Computed values

C4H4CuO6 (P21212) | r2SCAN+rVV10 | electron effective mass for density of states calculations: 12 m0 | effective density of states at the conduction band edge at room temperature: 1.1e+21 cm⁻³ | splitting between the lowest CB and the next like-spin CB: 0.00 eV | spin splitting between the conduction band edges: 2.59 eV | hole eff. mass: 8.4 m0 | effective hole mass for density of states calculations: 4.0 m0
C14H16Cl2N4O4 (C2/c) | r2SCAN+rVV10 | electron effective mass for density of states calculations: 6.8 m0 | effective density of states at the conduction band edge at room temperature: 4.4e+20 cm⁻³ | energy separation between the two lowest conduction bands: 0.00 eV | hole eff. mass: 18 m0 | effective hole mass for density of states calculations: 13 m0 | 300 K effective density of valence-band states NV: 1.2e+21 cm⁻³
Cs3NaOs2O8 (P-3m1) | r2SCAN | electron effective mass for density of states calculations: 6.6 m0 | effective density of states at the conduction band edge at room temperature: 4.2e+20 cm⁻³ | splitting between the lowest CB and the next like-spin CB: 0.01 eV | hole eff. mass: 18 m0 | effective hole mass for density of states calculations: 15 m0 | 300 K effective density of valence-band states NV: 1.4e+21 cm⁻³
Hg3Se2Cl2 (I213) | r2SCAN+rVV10 | electron effective mass for density of states calculations: 0.31 m0 | effective density of states at the conduction band edge at room temperature: 4.3e+18 cm⁻³ | energy separation between the two lowest conduction bands: 0.59 eV | hole eff. mass: 2.0 m0 | effective hole mass for density of states calculations: 8.5 m0 | 300 K effective density of valence-band states NV: 6.2e+20 cm⁻³
K2CeReO6 (P4mm) | r2SCAN+U | electron effective mass for density of states calculations: 8.3 m0 | effective density of states at the conduction band edge at room temperature: 6e+20 cm⁻³ | splitting between the lowest CB and the next like-spin CB: 0.34 eV | hole eff. mass: 1.0 m0 | effective hole mass for density of states calculations: 1.7 m0 | 300 K effective density of valence-band states NV: 5.8e+19 cm⁻³
Gd3AuO6 (P-1) | r2SCAN | electron effective mass for density of states calculations: 3.1 m0 | effective density of states at the conduction band edge at room temperature: 1.4e+20 cm⁻³ | splitting between the lowest CB and the next like-spin CB: 0.28 eV | hole eff. mass: 2.5 m0 | effective hole mass for density of states calculations: 3.3 m0 | 300 K effective density of valence-band states NV: 1.5e+20 cm⁻³
Hg3GeS2F6 (P-3m1) | r2SCAN+rVV10 | electron effective mass for density of states calculations: 0.65 m0 | effective density of states at the conduction band edge at room temperature: 1.3e+19 cm⁻³ | energy separation between the two lowest conduction bands: 1.88 eV | hole eff. mass: 3.0 m0 | effective hole mass for density of states calculations: 8.1 m0 | 300 K effective density of valence-band states NV: 5.8e+20 cm⁻³
Nb3SeI3Br4 (P3m1) | r2SCAN+rVV10 | electron effective mass for density of states calculations: 4.1 m0 | effective density of states at the conduction band edge at room temperature: 2.1e+20 cm⁻³ | energy separation between the two lowest conduction bands: 0.75 eV | hole eff. mass: 7.4 m0 | effective hole mass for density of states calculations: 17 m0 | 300 K effective density of valence-band states NV: 1.8e+21 cm⁻³
RbAgPuS3 (P21/m) | r2SCAN+rVV10 | electron effective mass for density of states calculations: 7.5 m0 | effective density of states at the conduction band edge at room temperature: 5.1e+20 cm⁻³ | splitting between the lowest CB and the next like-spin CB: 0.00 eV | spin splitting between the conduction band edges: 1.34 eV | hole eff. mass: 1.6 m0 | effective hole mass for density of states calculations: 2.4 m0
KCuHgF6 (P312) | r2SCAN | electron effective mass for density of states calculations: 10 m0 | effective density of states at the conduction band edge at room temperature: 8.2e+20 cm⁻³ | splitting between the lowest CB and the next like-spin CB: 0.02 eV | spin splitting between the conduction band edges: 1.97 eV | hole eff. mass: 16 m0 | effective hole mass for density of states calculations: 12 m0
CsCuBeS2 (Cmme) | r2SCAN | electron effective mass for density of states calculations: 0.54 m0 | effective density of states at the conduction band edge at room temperature: 1e+19 cm⁻³ | energy separation between the two lowest conduction bands: 0.16 eV | hole eff. mass: 0.76 m0 | effective hole mass for density of states calculations: 2.2 m0 | 300 K effective density of valence-band states NV: 7.9e+19 cm⁻³
Ra2CmRuO6 (Fm-3m) | r2SCAN | electron effective mass for density of states calculations: 0.84 m0 | effective density of states at the conduction band edge at room temperature: 1.9e+19 cm⁻³ | splitting between the lowest CB and the next like-spin CB: 0.92 eV | spin splitting between the conduction band edges: 2.59 eV | hole eff. mass: 0.82 m0 | effective hole mass for density of states calculations: 1.9 m0
InAs (P42/mnm) | r2SCAN+rVV10 | electron effective mass for density of states calculations: 0.024 m0 | effective density of states at the conduction band edge at room temperature: 9.4e+16 cm⁻³ | energy separation between the two lowest conduction bands: 1.24 eV | hole eff. mass: 0.60 m0 | effective hole mass for density of states calculations: 1.3 m0 | 300 K effective density of valence-band states NV: 3.7e+19 cm⁻³ [experimental value: InAs (F-43m): hole mass = 0.4 m_e (averaged)]
Ca3BiRu4O14 (R-3m) | r2SCAN | electron effective mass for density of states calculations: 1.8 m0 | effective density of states at the conduction band edge at room temperature: 6.1e+19 cm⁻³ | splitting between the lowest CB and the next like-spin CB: 0.11 eV | hole eff. mass: 0.81 m0 | effective hole mass for density of states calculations: 2.7 m0 | 300 K effective density of valence-band states NV: 1.1e+20 cm⁻³
Li3Tl3ZnBr8 (R-3m) | r2SCAN+rVV10 | electron effective mass for density of states calculations: 0.43 m0 | effective density of states at the conduction band edge at room temperature: 7e+18 cm⁻³ | energy separation between the two lowest conduction bands: 0.71 eV | hole eff. mass: 0.69 m0 | effective hole mass for density of states calculations: 1.1 m0 | 300 K effective density of valence-band states NV: 2.9e+19 cm⁻³
FrLa(CO3)2 (C2/c) | r2SCAN | electron effective mass for density of states calculations: 2.3 m0 | effective density of states at the conduction band edge at room temperature: 8.9e+19 cm⁻³ | energy separation between the two lowest conduction bands: 0.13 eV | hole eff. mass: 5.3 m0 | effective hole mass for density of states calculations: 7.2 m0 | 300 K effective density of valence-band states NV: 4.9e+20 cm⁻³
RbCaMnCl6 (C2) | r2SCAN+U+rVV10 | electron effective mass for density of states calculations: 8.3 m0 | effective density of states at the conduction band edge at room temperature: 6e+20 cm⁻³ | splitting between the lowest CB and the next like-spin CB: 4.64 eV | spin splitting between the conduction band edges: 2.61 eV | hole eff. mass: 16 m0 | effective hole mass for density of states calculations: 11 m0
Na3RuBr7 (Cm) | r2SCAN+rVV10 | electron effective mass for density of states calculations: 3.7 m0 | effective density of states at the conduction band edge at room temperature: 1.8e+20 cm⁻³ | splitting between the lowest CB and the next like-spin CB: 0.07 eV | hole eff. mass: 4.7 m0 | effective hole mass for density of states calculations: 4.1 m0 | 300 K effective density of valence-band states NV: 2e+20 cm⁻³
LiGaPaBr6 (P-31c) | r2SCAN+rVV10 | electron effective mass for density of states calculations: 16 m0 | effective density of states at the conduction band edge at room temperature: 1.6e+21 cm⁻³ | splitting between the lowest CB and the next like-spin CB: 0.00 eV | spin splitting between the conduction band edges: 0.40 eV | effective hole mass for density of states calculations: 22 m0 | 300 K effective density of valence-band states NV: 2.5e+21 cm⁻³
Rb2LiInBr6 (Fm-3m) | r2SCAN+rVV10 | electron effective mass for density of states calculations: 0.38 m0 | effective density of states at the conduction band edge at room temperature: 5.8e+18 cm⁻³ | energy separation between the two lowest conduction bands: 2.93 eV | hole eff. mass: 1.5 m0 | effective hole mass for density of states calculations: 6.0 m0 | 300 K effective density of valence-band states NV: 3.7e+20 cm⁻³
KCo2SbCl8 (R-3) | r2SCAN+U+rVV10 | electron effective mass for density of states calculations: 16 m0 | effective density of states at the conduction band edge at room temperature: 1.6e+21 cm⁻³ | splitting between the lowest CB and the next like-spin CB: 0.18 eV | hole eff. mass: 7.2 m0 | effective hole mass for density of states calculations: 11 m0 | 300 K effective density of valence-band states NV: 8.7e+20 cm⁻³
AcRhTcO6 (P312) | r2SCAN | electron effective mass for density of states calculations: 3.6 m0 | effective density of states at the conduction band edge at room temperature: 1.7e+20 cm⁻³ | splitting between the lowest CB and the next like-spin CB: 0.00 eV | hole eff. mass: 8.1 m0 | effective hole mass for density of states calculations: 11 m0 | 300 K effective density of valence-band states NV: 9.4e+20 cm⁻³
Ni(VO)2(PO4)2·4H2O (I4/m) | r2SCAN+U | electron effective mass for density of states calculations: 6.5 m0 | effective density of states at the conduction band edge at room temperature: 4.1e+20 cm⁻³ | splitting between the lowest CB and the next like-spin CB: 0.00 eV | spin splitting between the conduction band edges: 0.74 eV | hole eff. mass: 9.1 m0 | effective hole mass for density of states calculations: 5.3 m0
TlCaVCl6 (P312) | r2SCAN+U+rVV10 | electron effective mass for density of states calculations: 8.8 m0 | effective density of states at the conduction band edge at room temperature: 6.5e+20 cm⁻³ | splitting between the lowest CB and the next like-spin CB: 1.26 eV | spin splitting between the conduction band edges: 1.20 eV | hole eff. mass: 1.8 m0 | effective hole mass for density of states calculations: 1.9 m0
K3Pa2NpN6 (C2/m) | r2SCAN | electron effective mass for density of states calculations: 12 m0 | effective density of states at the conduction band edge at room temperature: 1e+21 cm⁻³ | splitting between the lowest CB and the next like-spin CB: 0.05 eV | effective hole mass for density of states calculations: 16 m0 | 300 K effective density of valence-band states NV: 1.7e+21 cm⁻³ | energy separation to the next valence band of the same spin: 0.29 eV
AgAl5S8 (F-43m) | r2SCAN | electron effective mass for density of states calculations: 0.28 m0 | effective density of states at the conduction band edge at room temperature: 3.8e+18 cm⁻³ | energy separation between the two lowest conduction bands: 0.09 eV | hole eff. mass: 1.5 m0 | effective hole mass for density of states calculations: 7.9 m0 | 300 K effective density of valence-band states NV: 5.6e+20 cm⁻³
CrHfNbO6 (P42nm) | r2SCAN+U | electron effective mass for density of states calculations: 1.4 m0 | effective density of states at the conduction band edge at room temperature: 4.4e+19 cm⁻³ | splitting between the lowest CB and the next like-spin CB: 0.27 eV | hole eff. mass: 6.8 m0 | effective hole mass for density of states calculations: 9.9 m0 | 300 K effective density of valence-band states NV: 7.8e+20 cm⁻³
TlRu(PO4)2 (R-3) | r2SCAN | electron effective mass for density of states calculations: 6.3 m0 | effective density of states at the conduction band edge at room temperature: 3.9e+20 cm⁻³ | splitting between the lowest CB and the next like-spin CB: 0.13 eV | hole eff. mass: 2.6 m0 | effective hole mass for density of states calculations: 3.7 m0 | 300 K effective density of valence-band states NV: 1.8e+20 cm⁻³
RbPbIO6 (P6322) | r2SCAN | electron effective mass for density of states calculations: 0.61 m0 | effective density of states at the conduction band edge at room temperature: 1.2e+19 cm⁻³ | energy separation between the two lowest conduction bands: 0.16 eV | hole eff. mass: 8.0 m0 | effective hole mass for density of states calculations: 9.4 m0 | 300 K effective density of valence-band states NV: 7.2e+20 cm⁻³
ZnSnAsP (R3m) | r2SCAN | electron effective mass for density of states calculations: 0.067 m0 | effective density of states at the conduction band edge at room temperature: 4.4e+17 cm⁻³ | energy separation between the two lowest conduction bands: 1.75 eV | hole eff. mass: 0.35 m0 | effective hole mass for density of states calculations: 0.90 m0 | 300 K effective density of valence-band states NV: 2.1e+19 cm⁻³
K2Fe2Br7 (P-1) | r2SCAN+U+rVV10 | electron effective mass for density of states calculations: 17 m0 | effective density of states at the conduction band edge at room temperature: 1.7e+21 cm⁻³ | splitting between the lowest CB and the next like-spin CB: 0.00 eV | spin splitting between the conduction band edges: 1.54 eV | hole eff. mass: 36 m0 | effective hole mass for density of states calculations: 7.2 m0
RaLaCuS3 (Cmcm) | r2SCAN+rVV10 | electron effective mass for density of states calculations: 0.66 m0 | effective density of states at the conduction band edge at room temperature: 1.3e+19 cm⁻³ | energy separation between the two lowest conduction bands: 0.50 eV | hole eff. mass: 1.7 m0 | effective hole mass for density of states calculations: 1.8 m0 | 300 K effective density of valence-band states NV: 5.9e+19 cm⁻³